Calculated properties

* OH-terminated m-HfO2(001) (7.6 bridging OH nm⁻²), surface Hf atom (bonded to 6 O, and to F of the adsorbate; 1.1 Å below the adsorbate-free surface's top heavy atom) beside reacted ClF3 (split into ClF2 (on Hf and O) and F (on Hf)), θ = 0.95 nm⁻²: HSE06 ΔSCF on r2SCAN+rVV10 geometries (remark: its lab check passed, but had no case like this; other products may be lower; less sure for a transition metal in a compound) Hf 4f7/2 core-level shift with respect to the substrate line 0.71 eV